At the HSE06 level, AuNb (P4/nmm) shows an elastic stiffness c44 of 49.80 GPa. At the PBEsol level, anti-ThCr2Si2-type BiLa2O2 (+2.25% [001]/[100] shear strain) shows a lowest q = 0 optical phonon frequency ν_opt (minus sign if imaginary) of 60.43 cm-1. According to HSE06, Al3InAsSb3 (R3m) (with the lattice vectors of GaAl3AsSb3) has a calculated minimum direct band gap of 0.487 eV. According to PET-OMAD-S (machine-learned potential), Ti3C2N (I4/mmm) has an E_form of -1.31 eV atom⁻¹. According to PET-OMAD-S (machine-learned potential), Cd5S3Te2 (R3m) has a bulk modulus K of 49 GPa. According to HISS, NaAgAl2S4 (I-4) (+1% biaxial strain in the (001) plane) has a calculated minimum direct band gap of 4.424 eV, an elastic strain energy of 0.640 meV per atom and a half-trace of the in-plane stress tensor (compression negative) of 0.469 GPa. At the PBEsol level, Hf2Ti2O (P-3m1) shows a lowest q = 0 optical phonon frequency ν_opt (minus sign if imaginary) of 74.20 cm-1. At the BEEF-vdW level, VAu (P4/nmm) shows a total magnetic moment per atom of 0.00 μB per atom. At the r²SCAN level, SrBa2NP (P4/mmm) shows a lowest q = 0 optical phonon frequency ν_opt (minus sign if imaginary) of -93.86 cm-1. According to HSE06, BiAsSeTe2 (R-3m) (with the lattice vectors of BiSbSeTe2) has a calculated energy band gap of 0.53 eV. At the mBJ level, zinc-blende BeS (F-43m) shows a calculated minimum direct band gap of 6.755 eV. At the MACE-MPA-0 (machine-learned potential) level, NiRhW2 (Pmm2) shows a bulk modulus K of 286 GPa. At the HSE06 level, Sn2Te3 (R-3m) shows a calculated energy band gap of 0.00 eV. According to r²SCAN, SnHgCu2Te3Se (Cm) has an average distance from Te to its 4 nearest neighbors of 2.699 Å and an average distance from Se to its 4 nearest neighbors of 2.553 Å. At the LDA level, WMo5 (P4/mmm) (remark: doubtful) shows an electronic DOS in a window of about ±0.2 eV centered on the Fermi energy of 0.558 states/eV per atom. According to TM, Mo3Ru2N5 (P-6m2) has an electronic DOS in a window of about ±0.2 eV centered on the Fermi energy of 0.635 states/eV per atom. According to r²SCAN, Cr2AlB (P63/mmc) has a unit-cell edge length a of 2.869 Å, a unit-cell parameter c of 12.61 Å, a ρ_calc of 5.237 g/cm3 and an average distance from each atom to its closest neighbor of 2.156 Å. According to LDA+SOC, BiMg3ClI2 (Pm) has a volume per atom of 34.8 Å3/atom. At the PET-OMat-S (machine-learned potential) level, V4MoZr (F-43m) shows an E_form of 0.01 eV atom⁻¹. At the LDA level, In3AlP3Sb (R3m) (remark: doubtful: it includes the strain energy of another functional's geometry) shows an E_form of -0.21 eV atom⁻¹. According to r²SCAN, α-cristobalite GeO2 (P41212) has a unit-cell edge length a of 4.983 Å, a unit-cell parameter c of 7.114 Å and a ρ_calc of 3.935 g/cm3. As measured, it has a = 4.99, c = 7.06 Å (α-cristobalite type). As measured, GeO2 (phase not stated) has a density of 4.228 g/cm³ (298 K). According to HSE06, InAl2NAs2 (I-4m2) (+1% biaxial strain in the (001) plane) has a calculated minimum direct band gap of 0.469 eV. At the r²SCAN level, InZnNbHf (P4mm) shows a ρ_calc of 10.12 g/cm3, an average distance from each atom to its closest neighbor of 2.859 Å, a unit-cell edge length a of 2.967 Å, a unit-cell parameter c of 8.412 Å and an average Nb-site bond length (12 nearest neighbors) of 2.948 Å. At the PBEsol level, Ag2LaMg (Fm-3m) shows an electronic DOS in a window of about ±0.2 eV centered on the Fermi energy of 0.883 states/eV per atom, a mean magnitude of the group velocity on the Fermi surface of 4.179 10⁵ m/s, an isotropically averaged Drude plasma energy of 4.894 eV and a direction-averaged ρλ of 9.188 10⁻¹⁶ Ω m².